## amorphous Y2O3, reaction Y-O + HCl → Y-Cl + H-O of one molecule with one Y-O bond, at one 2.23 Å bond picked as typical, with the attacked Y bonded to 6 O, and the leaving O to 4 Y at angles of 104°, 110° and 115° to the bond, in the product
r²SCAN+rVV10 results
remark: a learned potential made the glass; other bonds change too; the molecule falls apart with no barrier; the attacked bond doesn't fully break
Bader effective charge of the Y being attacked: 2.19 e
leaving O Bader charge: -1.42 e
Bader charge of the molecule-derived Cl: -0.77 e
Bader charge of the transferred hydrogen: 0.62 e

## bixbyite In2O3 [Ia-3], Ga on In's site next to Ga on In's site, in its lowest form at each charge
DD-r²SCAN results
remark: the pair may not be bound; not checked against measurements
V_rel (q = 0): -16.2 Å³
lowest (most negative or least positive) strain derivative of the formation energy among defect orientations, (001) biaxial tension, q = 0: 172 meV/%
maximum dE_f/dε over defect orientations for biaxial tensile strain in the (001) plane, charge state 0: 201 meV/%
rate of change of the formation energy with uniaxial-stress tensile strain along [110], q = 0, lowest value over orientations: 35 meV/%
highest slope of formation energy vs. tensile strain among defect orientations, uniaxial stress along [110], charge 0: 84 meV/%

## interstitial O near the SiO2/Si0.75Ge0.25(110) interface, with Si0.75Ge0.25 strained to match Si, 0.3 Å into the amorphous SiO2 from interface 1, bonded to 2 Si at charge 0
DFT-HSE06 results
remark: one site in one model; shallow levels aren't counted; the defect moves or rebonds away from this site
charge state stable throughout the band gap of Si0.75Ge0.25: 0.00 e

## (110) surface of CuCl, reaction Cu* + NH3(g) → Cu(NH3)* at a top Cu atom (originally bonded to 3 Cl), 1.60 nm² supercell
rev-vdW-DF2//r²SCAN+rVV10 results
remark: not checked against measurements; the whole slab distorted, so it may not be the real surface
reaction energy ΔE for taking up the ligand: -0.89 eV

## diamond cubic Si [Fd-3m], Ge on Si's site next to interstitial Si, net spin 1 μB at charge +1 and 0 μB at charge 0, in a metastable form at charge 0
DFT-HSE06 results
remark: one charge is never the lowest (negative U); it has rearranged away from the named sites; the carrier changes its orbital on the way; one vibration describes it poorly; such barriers missed their lab check, and real ones can be far lower
Marcus barrier for electron capture in charge state +1: 0.01 eV
Marcus hole-capture barrier, q = 0: 0.20 eV

## a-Ta2O5 at a surface coverage of 4.7 OH/nm², reaction O-H* + Hf(NEtMe)4 → O-Hf(NEtMe)3* + HNEtMe (first ligand exchange), cell area 1.27 nm²
r²SCAN+rVV10 results
remark: one patch of a glass that a learned potential made
post-step minus pre-step surface dipole moment per cell (outward positive, any released gas excluded): -0.27 e Å

## a-SiOCN containing 11 at.% H (Si40O40N18C10H14 cell), reaction Si-C + HCl → Si-Cl + H-C of one molecule with one Si-C bond, transition state of attack on Si (linked to 2 O, 2 C) with C leaving (linked to 2 H, 2 Si, at 106°/107°/120° to the bond), for one representative linkage of 1.88 Å
r²SCAN+rVV10 results
remark: the glass is a bond-switching model
Bader effective charge of the Si being attacked: 2.95 e
leaving C Bader charge: -1.23 e
Bader charge of the molecule-derived Cl: -0.62 e
Bader charge of the transferred hydrogen: 0.23 e

## beta-Ga2O3 [C2/m], N on O's site next to interstitial Ga, charge +1, spin 1/2, on the O site with 3 Ga at a mean 1.87 Å, about Cs symmetry, nucleus: O with 3 Ga at 1.84 to 1.98 Å, 3.08 Å from the atom with the most spin, mean of 2 alike
DD-PBE0 on HSE06 geometries results
remark: this charge is never the stable one
isotropic hyperfine interaction with the oxygen-17 nucleus: -77.7 MHz
anisotropic ¹⁷O hyperfine coupling constant b (A∥ = a + 2b): -12.0 MHz
eQV_zz/h at the ¹⁷O nucleus: 5.90 MHz
Voronoi spin population of the atom: 0.077 electrons

## SnS2 bilayer with antiparallel layers shifting laterally from AbC AcB to AbC BaC stacking order, sites labeled bottom to top, uppercase for anions and lowercase for cations
optB86b-vdW results
remark: not checked against measurements
critical shear stress for interlayer sliding: 388 MPa

## HfO4Zr [Pc, monoclinic], substitutional aluminum on the hafnium site paired with substitutional tungsten on the hafnium site, polar orthorhombic phase, Hf and Zr in alternate (001) planes, charge 0, spin 1/2, about C1 symmetry, nucleus: Hf with 7 O at 2.03 to 2.26 Å, 3.79 Å from the atom with the most spin
DFT-HSE06 results
remark: hardly checked against measurements for such a metal; the isotropic part lacks core polarization
Hf-177 isotropic HFCC: 3.21 MHz
dipolar ¹⁷⁷Hf hyperfine coupling constant T (A∥ = a_iso + 2T): 0.34 MHz

## short-circuited W(110)/Pca2_1-HfO2(001)/W(110) heterostructure, 8 cation planes thick, bcc W strained to fit the film, abrupt single-domain model, polarization counted from cubic fluorite, with 1 O added for each outermost cation at its top interface
PBEsol on r²SCAN+rVV10 geometries results
remark: not checked against measurements; such voltages were far off in lab checks, mostly with the wrong sign
built-in bias from the top-minus-bottom electron barrier difference at zero electric displacement: -0.09 V

## In2O3 (Ia-3) with Hf on 1.56% of the In sites (4.8×10²⁰ cm⁻³), periodic array of neutral dopants, site beside 6 O, at the undoped r2SCAN lattice, site symmetry 2, no spin-orbit coupling
TASK on r²SCAN geometries results
remark: not checked against measurements; another form is close in energy, and other methods may prefer it
band velocity renormalization v/v_undoped at the Fermi surface (corrected for Brillouin-zone folding): 0.99
spectral weight of the unfolded band at the Fermi surface: 99 %
contribution of hafnium orbitals to the band on the Fermi surface (FS): 0.3 %
host band weight on the substitution site before doping (at the Fermi surface): 0.9 %

## gaseous VCl3I, name: trichloroiodovanadium
binary-encounter-Bethe (BEB) theory on G0W0 levels//ωB97X-D3(BJ) results
remark: not checked against measurements
total EI cross section (10 eV): 0.0217 Å²
total EI cross section (12 eV): 0.661 Å²
total EI cross section (15 eV): 3.31 Å²
total EI cross section (20 eV): 7.93 Å²
total EI cross section (30 eV): 13.7 Å²
total EI cross section (50 eV): 17.9 Å²

## α-cristobalite SiO2(101) with a single-silanol density of 4.9 nm⁻², band of the bend of OH bonded to Si (mixed with the Si-O stretch of OH bonded to Si; the 2nd highest in wavenumber of 3 such; one mode per cell) at the reacting site after the step O-H* + SiPh(OMe)3 → O-SiPh(OMe)2* + MeOH, 1.6 nm² surface cell
r²SCAN+rVV10 results
remark: the product may have lower forms
weight of the assigned motion in the band: 50 %

## Al3As4In [P-43m, cubic], substitutional cobalt on the indium site, alloy with ordered site occupancies
DFT-HSE06 results
remark: not converged with the cell's size; less sure for a partly filled d or f shell; this method missed its lab check
(0/-) charge transition level above the VBM: 0.10 eV
(0/-) charge transition level below the CBM: 2.05 eV

## amorphous In-Zn-O with In:Zn = 1:5, O atom (bonded to 2 In and 2 Zn; 3.45 Å from the defect) at an O vacancy with one H 2.2 Å away (charge -1; as H on metal; the missing O was bonded to 4 Zn; the metals nearest to the vacant site are Zn at 1.6 Å, Zn at 1.6 Å, Zn at 1.9 Å, Zn at 2.3 Å and Zn at 3.4 Å)
DFT-r2SCAN results
remark: such values missed their lab check; a learned potential made the glass; it may ionize in a larger cell; metals trap two of the electrons, and in HSE06 such forms are almost never as stable as charge +1
¹⁷O quadrupole coupling constant (C_Q): 2.10 MHz
asymmetry η_Q of the quadrupole coupling tensor: 0.76

## Ir(111), with a quarter layer of O in fcc hollows (2×2), surface Ir atom (bonded to 9 Ir, and to Br of the adsorbate; 1.2 Å below the adsorbate-free surface's top heavy atom; one of 2 alike) beside intact adsorbed SiBr4, coverage 0.98 per nm²
PBEsol ΔSCF on r²SCAN+rVV10 geometries results
remark: its lab check passed, but had no case like this; at best metastable, as a reacted form is lower
Ir 4f7/2 core-level binding energy (CLBE, Fermi-level reference, aligned to one measured peak): 60.48 eV
Ir 4f7/2 CLS relative to the substrate component: -0.33 eV

## free-standing 2H-WSe2 monolayer with Zn at the Se site
rev-vdW-DF2 results
remark: not checked against measurements
neutral formation energy relative to hcp zinc and solid selenium: 3.46 eV

## clean (10-10) facet of AlN, ordered monolayer of the phosphonic acid C18H39O3P (R-PO(OH)2 → RPO3H* + H*, R = octadecyl, H* on a surface anion)
rev-vdW-DF2 results
remark: this kind of calculation missed its lab check; at one density or more, protons moved, so the layer isn't quite the equation's product; at one density or more, the molecules pull a cation off the surface, and may etch it
grafting density σ with minimum energy per molecule (σ = 2.59, 3.24 or 4.32): 3.24 molecules/nm²

## oxygen interstitial (O_i) in a-In-Ga-Zn-O with In:Ga:Zn = 1:2:1, at a site where it rests at charge 0 as a peroxide ion, with O bonded to In at 2.11 Å, Zn at 2.11 Å, and O bonded to Ga at 1.85 Å, In at 2.32 Å, Fermi level at the conduction band minimum, against ½O2
DFT-r2SCAN results
remark: a learned potential made the glass; not checked against measurements, and a related check on crystals missed; a single hole may be bound too weakly; one site in one model
charged-state formation energy (q = -1): -0.17 eV

## SiF3-C2H5 cluster (modelling a low-k film, as deposited or after a plasma) undergoing Si-C bond cleavage by HF2⁻ in water, 3 added explicit waters, c(etchant) = 1 mol/L, along the associative path
DLPNO-CCSD(T)/CBS//B3LYP-D4 plus ωB97M-V/SMD solvation results
remark: this method missed its lab check
Gibbs free energy change from the separated reactants to the product complex at 25 °C: -100.4 kJ mol⁻¹

## the reaction Cu(acac)2* → Cu(acac)* + acac* on Al/Cu-terminated η2-CuAl(001) (axes b < c < a), acac: acetylacetonate
r²SCAN+rVV10//rev-vdW-DF2 results
remark: the same calculation in rev-vdW-DF2 missed its lab check; it probably has a faster way to split
E_a from the adsorbed reactant: 0.41 eV
E_TS − E(gas-phase reactant): -4.16 eV

## Al(CH3)3* → Al(CH3)2* + CH3* on Pt(111)
harmonic transition-state theory on r²SCAN+rVV10//rev-vdW-DF2 results
remark: the same calculation in rev-vdW-DF2 missed its lab check on barriers; a bond is so stretched that an adsorbate may be little more than its pieces; a reactant or product has no intact minimum; further bonds break past the saddle
log10 k_fwd (s⁻¹) at 200 °C: 11.9
log10 k_fwd (s⁻¹) at 300 °C: 12.0
log10 k_fwd (s⁻¹) at 400 °C: 12.1

## GaN(0001) with 0.75 ML Cl (three per four top-layer Ga atoms), one impact of a neutral 35 eV Ar atom, θ_i = 0°, b = 1.42 Å from Cl at +1.8 Å and 0.16 Å from Ga at −0.1 Å relative to the top, T_slab = 0 K
r²SCAN molecular dynamics results
remark: the total energy wasn't well conserved; one trajectory, not a mean
maximum recoil energy E_r,max of N slab atoms: 1.98 eV
maximum recoil energy E_r,max of Ga slab atoms: 5.65 eV
maximum recoil energy E_r,max of Cl slab atoms: 7.59 eV

## MgZn3Se4 [P-43m], P on Zn's site, an ordered alloy
r²SCAN with HSE06 band edges results
remark: an unsure finite-size correction; a charge may not be stable; the host's gap may be too narrow
(3+/2+) charge transition level above the VBM: 0.31 eV
(3+/2+) charge transition level below the CBM: 2.33 eV

## orthorhombic Hf0.5Zr0.5O2(100) on amorphous SiO2, Hf atom (bonded to 7 O at 2.03 to 2.57 Å; 3.7 Å from the defect's centre; 1.0 Å into the orthorhombic Hf0.5Zr0.5O2 from the interface) at an O vacancy with added 2 H (charge +4; 0.7 Å into the amorphous SiO2 from the interface) in a stack
PBEsol ΔSCF on HSE06 geometries results
remark: atoms' shifts narrowly missed their lab check; one small model of the interface; the alloy is an ordered stand-in; the passivant doesn't stay bonded at the defect; the frozen core made Hf's shifts 21% too large in test molecules
XPS binding-energy shift of Hf 4f from the same atom's defect-free value: 1.27 eV
Hf 4f chemical shift due to initial-state effects, relative to the same atom in the defect-free system: 1.36 eV
ΔE_B^final(Hf 4f), screening term only, vs. the same atom without the defect: -0.09 eV

## one H2 molecule on defect-free suspended single-layer 1H-MoS2
RPBE-D3(0) on r²SCAN+rVV10 geometries results
remark: r2SCAN+rVV10 missed its lab check on the few such cases measured; one such state, which may not be the lowest
reaction energy for dissociative chemisorption from the gas phase: 2.83 eV

## bare α-Al2O3(0001), one impact of a neutral 25 eV Ar atom, incident along the normal, aimed at a point 0.1 Å from the highest Al atom, on a line that passes 0.10 Å from Al at the top and 1.61 Å from O 0.1 Å below the top, slab at 0 K, depths below the host's highest atom, negative above it
r²SCAN molecular dynamics results
remark: one trajectory, not a mean
projectile d_NN (t = 87.6 fs): 3.07 Å
projectile d_NN (t = 108.6 fs): 3.34 Å
projectile d_NN (t = 129.6 fs): 3.68 Å
projectile d_NN (t = 150.6 fs): 3.93 Å
projectile d_NN (t = 171.6 fs): 4.35 Å

## RuH2(PF3)3 on Al/Ru-terminated RuAl(110)
rev-vdW-DF2 results
remark: some starts fell apart, so it may be short-lived
nearest-neighbour Ru_ads–Al_surf distance: 2.64 Å
shortest bond between an Ru atom of the adsorbate and an Ru atom of the surface: 3.02 Å
nearest-neighbour H_ads–Ru_surf distance: 1.78 Å
nearest-neighbour H_ads–Al_surf distance: 2.01 Å
longest intra-adsorbate Ru-P bond length: 2.23 Å
longest intra-adsorbate F-P bond length: 1.60 Å

## the reaction Ru(acac)2(CO)2* → Ru(acac)2(CO)* + CO* on Ru(0001) precovered with 5.0 CH3 per nm², 1.59 nm² cell, acac: acetylacetonate
r²SCAN+rVV10//rev-vdW-DF2 results
remark: the same calculation in rev-vdW-DF2 missed its lab check on clean surfaces' barriers; any barrier to entering the layer is left out
E_TS − E(gas-phase reactant): -1.78 eV

## Ge2PtY [Immm, orthorhombic], r2SCAN-relaxed structure, a < b < c
HSE06 + Boltzmann transport with a constant mean free path results
remark: the same calculation in r2SCAN missed its lab check; so anisotropic that a polycrystal's value can lie far from the mean
Hall carrier concentration n_H at 295 K (from the magnitude of the mean R_H): 1.36 ×10²² cm⁻³
μ_H/λ at 295 K (mean free path λ in nm): 1.73 cm²/(V s)

## zinc-blende ZnS [F-43m], vacancy of Zn, charge -2, atom: Zn with 4 S at 2.26 to 2.37 Å, 3.7 Å from the defect
r²SCAN ΔSCF results
remark: such values missed their lab check, which had only other elements
Zn 2p core-level shift relative to the perfect crystal: -0.92 eV
Zn 2p initial-state CLS vs. defect-free bulk: -0.92 eV
screening contribution to the Zn 2p binding-energy shift with respect to the pristine crystal: 0.00 eV